Computed values

Task: estimate the hybrid DFT (HSE06) result for tetragonal scandium gallium telluride Sc$_{5}$GaTe$_{4}$ (I4/m, tetragonal).
Answer: density of states within about 0.2 eV of the Fermi level 0.386 states/eV per atom